First-principles data

monoclinic Tl₃GdBr₆ (space group C2, No. 5) was studied in r2SCAN+rVV10, where its calculated energy gap equals 2.88 eV. Within r2SCAN+rVV10, triclinic AgB₁₂H₁₂ (space group P1̄, No. 2) is found to have an atomic volume of 9.1 Å³/atom.